First-principles data

compound & space group & theory & E$_f$ [eV per atom] & experiment \\
\hline
CoIrB$_2$ & P$\bar{6}$m2 & r2SCAN & -0.20 & - \\
Sr3GeSe3S & R3m & r2SCAN+rVV10 & -1.85 & - \\
Ba$_2$CdZn & Fm$\bar{3}$m & r2SCAN+rVV10 & -0.24 & - \\
Mg2RhH6 & Fm-3m & r2SCAN & -0.27 & - \\
Lu3Ni4Ir2B3 & C2 & r2SCAN & -0.67 & - \\
potassium zinc scandium sulfide (KZn2ScS4) & P-3m1 & r2SCAN & -1.49 & - \\
ScTaRu$_2$ & Fm$\bar{3}$m & PBEsol & -0.60 & - \\
LiCl & Pnma & r2SCAN & -2.06 & LiCl (Fm-3m): formation enthalpy -408 kJ/mol (298 K) \\